First-principles data

Task: estimate the GGA-PBE result for a neutral Mo-on-Zr antisite defect ($\mathrm{Mo_{Zr}}$) in cubic Laves phase ZrMo$_2$ (24-atom cell, Zr-rich).
Answer: formation energy 1.82 eV

Task: estimate the r²SCAN result for a neutral Se vacancy ($\mathrm{V_{Se}}$) (next to 3 Sb) in a sheet of InSbSe$_3$ (35-atom cell, from the pure elements).
Answer: formation energy 1.57 eV

Q: What does TPSS give for a neutral O vacancy ($\mathrm{V_{O}}$) in delafossite silver aluminate (space group R$\bar{3}$m, #166) (28-atom cell, from the pure elements) (remark: doubtful: it includes the strain energy of another functional's geometry)?
A: The formation energy is 4.62 eV.

Q: What does PET-OMAD-S (machine-learned potential) give for a neutral Mg self-interstitial ($\mathrm{Mg_{i}}$) in MgGaAlSe$_4$ (space group I$\bar{4}$, #82) (35-atom cell, from the pure elements)?
A: The formation energy is -0.21 eV.

Q: What does GGA-PBE give for a neutral Li-on-Pb antisite defect ($\mathrm{Li_{Pb}}$) in Li$_3$Pb (space group Fm$\bar{3}$m, #225) (32-atom cell, Pb-rich)?
A: The formation energy is 1.51 eV.

Q: What does GGA-PBEsol give for a neutral Si vacancy ($\mathrm{V_{Si}}$) in TaSiC$_2$ (space group R3m, #160) (28-atom cell, from the pure elements)?
A: The formation energy is 3.82 eV.

Task: estimate the vdW-DF-C09 result for a neutral Te-on-Sb antisite defect ($\mathrm{Te_{Sb}}$) (site 2 of 3) in BiSb$_3$SeTe$_5$ (space group Cm, #8) (30-atom cell, from the pure elements) (remark: doubtful: it includes the strain energy of another functional's geometry).
Answer: formation energy 0.91 eV

Q: What does LAK give for a neutral Al-on-In antisite defect ($\mathrm{Al_{In}}$) in MgInAlO$_4$ (space group R3m, #160) (28-atom cell, from the pure elements) (remark: doubtful: it includes the strain energy of another functional's geometry)?
A: The formation energy is -2.51 eV.

Task: estimate the LDA result for a neutral Se-on-Cd antisite defect ($\mathrm{Se_{Cd}}$) in ordered CdS$_{0.5}$Se$_{0.5}$ (space group P$\bar{4}$m2, #115) (32-atom cell, from the pure elements) (remark: doubtful: it includes the strain energy of another functional's geometry).
Answer: formation energy 2.62 eV

Task: estimate the MACE-MPA-0 (machine-learned potential) result for a neutral Si vacancy (site 4 of 4) in GeSi4C (space group P3m1) (24-atom cell, from the pure elements).
Answer: formation energy 0.80 eV

Task: estimate the LAK result for a neutral Zr interstitial in ZrSnTe (space group P4/nmm) (24-atom cell, from the pure elements) (remark: doubtful: it includes the strain energy of another functional's geometry).
Answer: formation energy 4.95 eV

Task: estimate the PET-OMAD-S (machine-learned potential) result for a neutral Si vacancy ($\mathrm{V_{Si}}$) (site 2 of 2) in Pd$_6$Si$_2$Ge (space group P3, #143) (27-atom cell, from the pure elements).
Answer: formation energy 2.57 eV

Q: What does GGA-PBEsol give for a neutral Nb vacancy in NbWS2Se2 (space group P-6m2) (24-atom cell, from the pure elements) (remark: doubtful: it includes the strain energy of another functional's geometry)?
A: The formation energy is 3.92 eV.

Q: What does PET-OMat-S (machine-learned potential) give for the neutral N interstitial ($\mathrm{N_{i}}$) in HfCo$_2$ (space group Fd$\bar{3}$m, #227) (24-atom cell, Hf-rich)?
A: The formation energy is -0.03 eV.

Q: What does GGA-PBEsol give for a neutral Zn vacancy ($\mathrm{V_{Zn}}$) (site 2 of 5) in ordered ZnS$_{0.4}$Te$_{0.6}$ (space group Cm, #8) (30-atom cell, from the pure elements)?
A: The formation energy is 1.68 eV.

Q: What does GGA-PBE give for a neutral Se self-interstitial ($\mathrm{Se_{i}}$) in ordered PbS$_{0.5}$Se$_{0.5}$ (space group R$\bar{3}$m, #166) (28-atom cell, from the pure elements) (remark: doubtful)?
A: The formation energy is 1.53 eV.

Task: estimate the GGA-PBE result for a neutral Ge vacancy ($\mathrm{V_{Ge}}$) (site 2 of 3) in Si$_2$CGe (space group Cm, #8) (36-atom cell, from the pure elements) (remark: doubtful: it includes the strain energy of another functional's geometry).
Answer: formation energy 0.50 eV

Q: What does PET-OMat-S (machine-learned potential) give for a neutral Zr-on-Ni antisite defect ($\mathrm{Zr_{Ni}}$) (16-fold site) in ZrNi$_5$ (space group F$\bar{4}$3m, #216) (24-atom cell, Zr-rich)?
A: The formation energy is -1.44 eV.

Task: estimate the PET-MAD-S 1.6 (machine-learned potential) result for a neutral Si-on-Mo antisite in MoSi3C4 (space group P3m1) (32-atom cell, from the pure elements).
Answer: formation energy -0.78 eV

Q: What does r²SCAN+D3(BJ)-ATM+SOC give for a neutral Se vacancy ($\mathrm{V_{Se}}$) in ordered WS$_{1.5}$Se$_{0.5}$ (space group P3m1, #156) (24-atom cell, from the pure elements) (remark: doubtful: it includes the strain energy of another functional's geometry)?
A: The formation energy is 2.63 eV.

Task: estimate the GGA-PBE result for a neutral Mn vacancy ($\mathrm{V_{Mn}}$) in Ba$_2$MnO$_3$ (space group C2/c, #15) (24-atom cell, from the pure elements) (remark: not the ground state; doubtful).
Answer: formation energy 0.22 eV

Q: What does PET-MAD-S 1.6 (machine-learned potential) give for the neutral B interstitial ($\mathrm{B_{i}}$) in ScZr$_2$C$_3$ (space group I4/mmm, #139) (30-atom cell, from the pure elements)?
A: The formation energy is -0.44 eV.

Task: estimate the LDA result for a neutral Ge vacancy ($\mathrm{V_{Ge}}$) (site 4 of 5) in ordered Sn$_{0.2}$Si$_{0.3}$Ge$_{0.5}$ (space group Cm, #8) (30-atom cell, from the pure elements) (remark: doubtful: it includes the strain energy of another functional's geometry).
Answer: formation energy 2.68 eV

Q: What does LDA give for a neutral Nb vacancy ($\mathrm{V_{Nb}}$) in ordered Ta$_{0.5}$Nb$_{0.5}$SF$_2$ (space group P4/mmm, #123) (32-atom cell, from the pure elements) (remark: doubtful: it includes the strain energy of another functional's geometry)?
A: The formation energy is 2.40 eV.

Task: estimate the LDA result for a neutral Si self-interstitial ($\mathrm{Si_{i}}$) in Ga$_2$SiO$_5$ (space group Pnma, #62) (32-atom cell, from the pure elements) (remark: doubtful: it includes the strain energy of another functional's geometry).
Answer: formation energy 3.48 eV

Task: estimate the GGA-PBE result for a neutral S vacancy ($\mathrm{V_{S}}$) in ordered HgS$_{0.5}$Se$_{0.5}$ (space group P3m1, #156) (36-atom cell, from the pure elements).
Answer: formation energy 1.03 eV

Task: estimate the LDA result for the neutral Cu interstitial ($\mathrm{Cu_{i}}$) in Si$_4$C$_3$Ge (space group Pmm2, #25) (32-atom cell, from the pure elements) (remark: doubtful: it includes the strain energy of another functional's geometry).
Answer: formation energy 2.44 eV

Q: What does rev-vdW-DF2 give for a neutral W vacancy in WMoS4 (space group Pmma) (24-atom cell, from the pure elements) (remark: doubtful)?
A: The formation energy is 6.45 eV.

Q: What does GGA-PBE give for the neutral Cu interstitial ($\mathrm{Cu_{i}}$) in BAlSb$_2$ (space group R3m, #160) (28-atom cell, from the pure elements)?
A: The formation energy is 1.29 eV.

Task: estimate the MACE-MPA-0 (machine-learned potential) result for a neutral Si vacancy ($\mathrm{V_{Si}}$) in ordered WSi$_{0.5}$Ge$_{0.5}$ (space group Pmm2, #25) (32-atom cell, from the pure elements).
Answer: formation energy 2.47 eV

Q: What does GGA-PBEsol give for a neutral Se vacancy ($\mathrm{V_{Se}}$) in ordered HgSe$_{0.5}$Te$_{0.5}$ (space group R3m, #160) (28-atom cell, from the pure elements)?
A: The formation energy is 1.34 eV.

Q: What does MACE-MPA-0 (machine-learned potential) give for a neutral N vacancy ($\mathrm{V_{N}}$) (next to 2 Si) in ordered Sn$_{1.5}$Si$_{1.5}$N$_4$ (space group P$\bar{6}$, #174) (28-atom cell, from the pure elements) (remark: doubtful: the cell's symmetry or starting geometry may have kept it from a lower structure)?
A: The formation energy is 2.47 eV.